First-principles data

With DD-r²SCANH with spin-orbit coupling, we obtain for Ag4CdGe2S7 (Cc) a calculated electronic band gap of 2.10 eV.

Calculations on CdNaGeAs2 (P-1, no. 2) with DD-r²SCANH with spin-orbit coupling yield a calculated electronic band gap of 1.29 eV.

Calculations on rhombohedral NbKO3 (R3m, no. 160) with DD-r²SCANH with spin-orbit coupling yield a calculated electronic band gap of 4.33 eV.

Calculations on α-PbO2-type GeO2 with HSE06 hybrid DFT yield a calculated electronic band gap of 4.07 eV. Experimentally, GeO2 (rutile, P42/mnm) has a band gap of 4.68 eV.

With HSE06 hybrid DFT, we obtain for Ti12Zr4CdBa15O48 (Cm, no. 8) a calculated electronic band gap of 4.15 eV.

Calculations on NiGe2 (Cmce, no. 64) with r2SCAN meta-GGA yield a calculated electronic band gap of 0.00 eV.

With HSE06 with spin-orbit coupling, we obtain for BiPdTe (P213) a calculated electronic band gap of 0.00 eV. Experiment gives it a band gap of 0 eV (cobaltite type, a metal, no gap).

Calculations on Ra8HfZr7O24 (I4/mmm) with HSE06 hybrid DFT yield a calculated electronic band gap of 4.73 eV.